Computed values

crystal & case & theory & mixing energy relative to isostructural AlNbTe4 and AlTaTe4 sheets [meV per atom] \\
\hline
Al4TaNb3Te16 & sheet & PET-MAD-S 1.6 (machine-learned potential) & -15.21 \\